Within PET-OMat-S (machine-learned potential), monoclinic Pd₅Sn in No. 12 (+3% biaxial strain in the (010) plane) is found to have a total energy per atom referenced to zero strain of 9.857 meV atom⁻¹ and an average in-plane stress (tensile positive) of 3.042 GPa.

Within DFT (LDA), trigonal Hg₅MgSe₄Te₂ in No. 156 (+1% biaxial strain in the (0001) plane) is found to have a total energy per atom referenced to zero strain of 1.481 meV atom⁻¹ and an average in-plane stress (tensile positive) of 0.828 GPa.

rock-salt CsF in No. 225 (+0.8% uniaxial strain along [001]) was studied in rSCAN, where its total energy per atom referenced to zero strain equals 1.224 meV atom⁻¹ and its uniaxial stress (tension positive) equals 0.352 GPa.

rhombohedral CaO₃Sn in No. 148 (-3% uniaxial strain along [11-20]) was studied in MACE-MPA-0 (machine-learned potential), where its total energy per atom referenced to zero strain equals 6.051 meV atom⁻¹ and its uniaxial stress (tension positive) equals -4.508 GPa.

Within rVV10, 3R-MoS₂ (+1% uniaxial strain along [1-100]) is found to have a total energy per atom referenced to zero strain of 0.996 meV atom⁻¹ and a uniaxial stress (tension positive) of 1.837 GPa.

Within WC, tetragonal AlAs₂B in No. 115 (-3% biaxial strain in the (100) plane) is found to have a total energy per atom referenced to zero strain of 23.50 meV atom⁻¹ and an average in-plane stress (tensile positive) of -6.707 GPa.

Within DFT (r2SCAN), CsYSnCl6 in P312 (-1.5% biaxial strain in the (0001) plane) is found to have a total energy per atom referenced to zero strain of 1.295 meV atom⁻¹ and an average in-plane stress (tensile positive) of -0.370 GPa.

wurtzite AlSb (-0.75% biaxial strain in the (0001) plane) was studied in PBEsol+D3, where its total energy per atom referenced to zero strain equals 1.453 meV atom⁻¹ and its average in-plane stress (tensile positive) equals -0.950 GPa.

Within DFT (PBEsol), Ti2Pt2GeSi in R3m (-3% biaxial strain in the (0001) plane, other dimensions held) is found to have a total energy per atom referenced to zero strain of 41.76 meV atom⁻¹ and an average in-plane stress (tensile positive) of -14.08 GPa.

rhombohedral MgPb₃Se₂Te₂ in No. 160 (-1% biaxial strain in the (10-10) plane) was studied in SevenNet-0 (machine-learned potential), where its total energy per atom referenced to zero strain equals 1.265 meV atom⁻¹ and its average in-plane stress (tensile positive) equals -0.676 GPa.

ScGaAlN3 in Imm2 (-3% biaxial strain in the (001) plane) was studied in DFT (PBEsol), where its total energy per atom referenced to zero strain equals 30.59 meV atom⁻¹ and its average in-plane stress (tensile positive) equals -17.10 GPa.

Within DFT (r2SCAN), Cs2CaI4 in I4/mmm (+0.8% biaxial strain in the (001) plane) is found to have a total energy per atom referenced to zero strain of 0.566 meV atom⁻¹ and an average in-plane stress (tensile positive) of 0.214 GPa.